Computed values

crystal  space group  system  method  remark  lowest resonant phonon-scattering frequency, sharp or broad, from the scattering phase shifts [THz]
4H-SiC  P63mc  interstitial Fe, 4H polytype, neutral, 2 unpaired electrons  HSE06 (partly with r2SCAN force constants) + T-matrix  not checked against measurements; leaves out scattering by the defect's spin or reorientation; from a small supercell, whose images affect the defect strongly  2.8